Simulation summary

The P(C)-Cl(C) complex in 4H-SiC (4H host, defect with charge 0 and Cs point-group symmetry) was studied in HSE06 at r²SCAN's lattice, where its mean distance from P to 4 Si neighbours (for the defect's P) equals 2.122 Å.